Simulation summary

Within r2SCAN, O₁₀P₂Sr₂U (C2/m) is found to have an avg. NN distance at the Sr site (12 neighbors) of 2.873 Å.